First-principles data

We ran HSE06 with spin-orbit coupling where it matters, at 300 K on arsenic triselenide (As$_{2}$Se$_{3}$) in #12 (carriers: electrons) and found that its conduction-band DOS effective mass from HSE06 is 0.65 mₑ. We ran Boltzmann equation in r2SCAN+rVV10 on CsDySb2Te5 in Pnma (temperature: 300) and found that its directionally averaged lattice thermal conductivity κ$_{L}$ at 300 K from the r2SCAN phonon BTE is 0.54 W/(m·K), its 300 K lattice thermal conductivity (LTC) in the lowest-κ direction from r2SCAN Boltzmann transport calculations is 0.33 W/(m·K), its ratio of κ$_{L}$ in the most conductive direction to that in the least conductive at 300 K (Boltzmann transport, r²SCAN) is 2.92, its mean relative phonon linewidth at 300 K (dispersion-corrected r2SCAN) is 4.1 % and its relative coherence contribution to the lattice thermal conductivity at 300 K (dispersion-corrected r2SCAN) is 33 %. We ran r²SCAN on the (110) Sr$_{2}$Bi$_{2}$ZnTi$_{3}$O$_{12}$ surface in #35 (remark: perhaps lowered by a distortion) and found that its γ$_{surf}$ is 1.0 J/m². When Sr3Cu26O16 in R32 is calculated with r2SCAN+U, the calculated bandgap is 1.3 eV.